Formula; Case; Method; Remark; Result
P substituting for Co at the Σ5 (310)[001] symmetric tilt grain boundary in fluorite CoSi2; substituting for Co 1.3 Å from the boundary plane, one solute atom per 0.89 nm²; r²SCAN; not checked against measurements; impurity segregation energy with respect to a substitutional lattice site in bulk CoSi2 (negative if bound) 0.22 eV
Si-site B at the coincidence heterointerface of CoSi2(111) (Si termination) with Si3N4(0001) (β phase); 1 solute per 0.49 nm², 4:1 surface unit cell match, twist angle 0°, Si3N4 strain -1.2% and -1.2%; GGA-PBEsol; "not checked against measurements; an idealized interface, with no sites tried inside the Si3N4"; minimum segregation energy over all sites, relative to a substitutional site in bulk CoSi2 (negative if bound) -0.96 eV